Relaxed structures from a DFT study of the step InMe3 → InMe2* + Me* on bare Rh(111)

They can include metastable forms, forms that only their symmetry keeps from distorting, and reference structures, such as a clean host or a free molecule. Many lattices were held, and may come from another functional. Learned potentials proposed many of the starting structures, and made any amorphous part.

A slab (3 C, 9 H, 1 In and 64 Rh atoms), relaxed in r2SCAN+rVV10 with the first 32 atoms held:
77
Lattice="10.7142 0 0 -5.3571 9.2788 0 0 0 21" pbc="T T F"
Rh 0 1.546 4.75
Rh 2.679 1.546 4.75
Rh 5.357 1.546 4.75
Rh 8.036 1.546 4.75
Rh -1.339 3.866 4.75
Rh 1.339 3.866 4.75
Rh 4.018 3.866 4.75
Rh 6.696 3.866 4.75
Rh -2.679 6.186 4.75
Rh 0 6.186 4.75
Rh 2.679 6.186 4.75
Rh 5.357 6.186 4.75
Rh -4.018 8.506 4.75
Rh -1.339 8.506 4.75
Rh 1.339 8.506 4.75
Rh 4.018 8.506 4.75
Rh 1.339 0.773 6.937
Rh 4.018 0.773 6.937
Rh 6.696 0.773 6.937
Rh 9.375 0.773 6.937
Rh 0 3.093 6.937
Rh 2.679 3.093 6.937
Rh 5.357 3.093 6.937
Rh 8.036 3.093 6.937
Rh -1.339 5.413 6.937
Rh 1.339 5.413 6.937
Rh 4.018 5.413 6.937
Rh 6.696 5.413 6.937
Rh -2.679 7.732 6.937
Rh 0 7.732 6.937
Rh 2.679 7.732 6.937
Rh 5.357 7.732 6.937
Rh 2.674 0 9.094
Rh 5.349 0.005 9.095
Rh 8.027 0.003 9.097
Rh 10.71 0 9.092
Rh 1.348 2.314 9.111
Rh 4.014 2.324 9.1
Rh 6.68 2.319 9.115
Rh 9.37 2.321 9.092
Rh -2.682 4.645 9.086
Rh -0.005 4.641 9.093
Rh 2.678 4.642 9.093
Rh 5.352 4.642 9.111
Rh -4.017 6.963 9.086
Rh -1.346 6.968 9.115
Rh 1.336 6.963 9.096
Rh 4.015 6.959 9.091
Rh 5.37 1.545 11.3
Rh -0.013 1.551 11.252
Rh 2.648 1.556 11.3
Rh 8.034 1.551 11.259
Rh -1.346 3.87 11.253
Rh 1.327 3.871 11.251
Rh 3.995 3.897 11.282
Rh 6.718 3.857 11.271
Rh -2.686 6.188 11.252
Rh -0.008 6.181 11.254
Rh 2.662 6.196 11.255
Rh 5.348 6.221 11.265
Rh -4.062 8.497 11.25
Rh -1.346 8.485 11.294
Rh 1.363 8.493 11.252
Rh 4.01 8.514 11.255
C 3.987 0.743 12.915
H 3.096 1.257 13.35
H -1.376 8.987 13.34
H 4.881 1.248 13.353
In 5.386 4.69 13.576
H 2.797 3.622 13.979
H -2.769 4.868 14.53
C 3.613 3.929 14.635
H -3.532 6.472 14.588
C 7.038 5.411 14.803
H 3.927 3.092 15.264
H 3.275 4.754 15.267
H 6.813 5.267 15.861

A slab (3 C, 9 H, 1 In and 64 Rh atoms), relaxed in rev-vdW-DF2 with the first 32 atoms held:
77
Lattice="10.7142 0 0 -5.3571 9.2788 0 0 0 21" pbc="T T F"
Rh 0 1.546 4.75
Rh 2.679 1.546 4.75
Rh 5.357 1.546 4.75
Rh 8.036 1.546 4.75
Rh -1.339 3.866 4.75
Rh 1.339 3.866 4.75
Rh 4.018 3.866 4.75
Rh 6.696 3.866 4.75
Rh -2.679 6.186 4.75
Rh 0 6.186 4.75
Rh 2.679 6.186 4.75
Rh 5.357 6.186 4.75
Rh -4.018 8.506 4.75
Rh -1.339 8.506 4.75
Rh 1.339 8.506 4.75
Rh 4.018 8.506 4.75
Rh 1.339 0.773 6.937
Rh 4.018 0.773 6.937
Rh 6.696 0.773 6.937
Rh 9.375 0.773 6.937
Rh 0 3.093 6.937
Rh 2.679 3.093 6.937
Rh 5.357 3.093 6.937
Rh 8.036 3.093 6.937
Rh -1.339 5.413 6.937
Rh 1.339 5.413 6.937
Rh 4.018 5.413 6.937
Rh 6.696 5.413 6.937
Rh -2.679 7.732 6.937
Rh 0 7.732 6.937
Rh 2.679 7.732 6.937
Rh 5.357 7.732 6.937
Rh 2.674 0.001 9.107
Rh 5.349 0.006 9.108
Rh 8.026 0.004 9.109
Rh 10.709 0.001 9.102
Rh 1.345 2.315 9.118
Rh 4.013 2.325 9.113
Rh 6.68 2.321 9.126
Rh 9.369 2.321 9.103
Rh -2.682 4.644 9.098
Rh -0.004 4.641 9.103
Rh 2.677 4.643 9.104
Rh 5.352 4.644 9.119
Rh -4.019 6.963 9.098
Rh -1.345 6.967 9.123
Rh 1.335 6.963 9.108
Rh 4.014 6.96 9.103
Rh 5.369 1.547 11.315
Rh 8.035 1.55 11.277
Rh -0.012 1.551 11.27
Rh 2.65 1.556 11.315
Rh -1.343 3.869 11.271
Rh 1.329 3.872 11.268
Rh 3.999 3.894 11.295
Rh 6.715 3.86 11.29
Rh -2.684 6.187 11.267
Rh -0.005 6.182 11.272
Rh 2.665 6.196 11.274
Rh 5.349 6.216 11.285
Rh -4.057 8.497 11.269
Rh -1.346 8.485 11.308
Rh 1.36 8.494 11.272
Rh 4.01 8.514 11.274
C 3.984 0.742 12.946
H 4.886 1.247 13.386
H 3.089 1.259 13.389
H -1.38 8.978 13.372
In 5.36 4.687 13.621
H 2.757 3.662 14.089
H -2.779 4.843 14.593
C 3.593 3.956 14.737
H -3.539 6.468 14.653
C 7.027 5.399 14.864
H 3.918 3.111 15.362
H 3.287 4.798 15.378
H 6.777 5.245 15.924

A slab (3 C, 9 H, 1 In and 64 Rh atoms), relaxed in PBEsol with the first 32 atoms held:
77
Lattice="10.7142 0 0 -5.3571 9.2788 0 0 0 21" pbc="T T F"
Rh 0 1.546 4.75
Rh 2.679 1.546 4.75
Rh 5.357 1.546 4.75
Rh 8.036 1.546 4.75
Rh -1.339 3.866 4.75
Rh 1.339 3.866 4.75
Rh 4.018 3.866 4.75
Rh 6.696 3.866 4.75
Rh -2.679 6.186 4.75
Rh 0 6.186 4.75
Rh 2.679 6.186 4.75
Rh 5.357 6.186 4.75
Rh -4.018 8.506 4.75
Rh -1.339 8.506 4.75
Rh 1.339 8.506 4.75
Rh 4.018 8.506 4.75
Rh 1.339 0.773 6.937
Rh 4.018 0.773 6.937
Rh 6.696 0.773 6.937
Rh 9.375 0.773 6.937
Rh 0 3.093 6.937
Rh 2.679 3.093 6.937
Rh 5.357 3.093 6.937
Rh 8.036 3.093 6.937
Rh -1.339 5.413 6.937
Rh 1.339 5.413 6.937
Rh 4.018 5.413 6.937
Rh 6.696 5.413 6.937
Rh -2.679 7.732 6.937
Rh 0 7.732 6.937
Rh 2.679 7.732 6.937
Rh 5.357 7.732 6.937
Rh 2.674 0.002 9.074
Rh 5.349 0.007 9.076
Rh 8.026 0.004 9.077
Rh 10.709 0.001 9.073
Rh 1.346 2.316 9.088
Rh 4.013 2.326 9.084
Rh 6.68 2.32 9.094
Rh 9.369 2.321 9.073
Rh -2.682 4.645 9.071
Rh -0.004 4.642 9.074
Rh 2.678 4.642 9.076
Rh 5.351 4.642 9.092
Rh -4.017 6.963 9.069
Rh -1.346 6.967 9.092
Rh 1.336 6.963 9.076
Rh 4.014 6.96 9.073
Rh 8.036 1.55 11.217
Rh -0.013 1.551 11.211
Rh -1.342 3.868 11.212
Rh 1.326 3.871 11.211
Rh 3.996 3.899 11.246
Rh 6.718 3.858 11.231
Rh -2.681 6.187 11.21
Rh -0.005 6.182 11.212
Rh 2.662 6.198 11.213
Rh 5.35 6.219 11.223
Rh -4.06 8.495 11.208
Rh 1.365 8.492 11.21
Rh 4.011 8.515 11.213
Rh 5.369 1.546 11.265
Rh 2.647 1.556 11.261
Rh -1.344 8.484 11.254
C 3.994 0.75 12.799
H -1.367 8.978 13.237
H 3.093 1.273 13.251
H 4.902 1.262 13.251
In 5.364 4.687 13.531
H 2.779 3.622 13.927
H 7.907 4.833 14.514
C 3.604 3.92 14.591
H -3.573 6.453 14.592
C 6.992 5.38 14.788
H 3.931 3.069 15.21
H 3.273 4.747 15.24
H 6.741 5.212 15.847
